DFT results

compound, symmetry, method, theoretical smallest direct gap [eV]
CaP3NOF18, P1, r2SCAN+rVV10, 2.53
monoclinic Zn₂Ni₃O₈, "C2/m, monoclinic", r2SCAN+U, 1.09